First-principles data

With a dielectric-dependent hybrid + spin-orbit coupling, we obtain for the junction between SrSnO3 and PbHfO3, coherently strained to (001)-oriented SrSnO3 (remark: this method failed a lab check: barrier for electrons) an electron barrier from the first layer into the second of 0.614 eV.
Calculations on PrBr3(10-10) [P6_3/m] on SrZnF4(112) [I4_1/a] with r2SCAN+rVV10 with HSE06 band edges (remark: 4f levels left out) yield a valence offset (film less substrate) of 2.84 eV and a conduction offset (film less substrate) of -0.503 eV.
With r2SCAN+rVV10 with HSE06 band edges, we obtain for Sr2Ta2O7(010) [Cmcm] on Ge(110) [Fd-3m], fit 2 a valence offset (film less substrate) of -4.23 eV and a conduction offset (film less substrate) of -0.543 eV.
With r2SCAN+rVV10, we obtain for 1L InSe contacted by Tl(0001) a unrelaxed work of separation of 0.399 J/m², a spacing of 3.14 Å, a work function of the contact of 3.61 eV and a change of vacuum level on adding the sheet of 0.576 eV.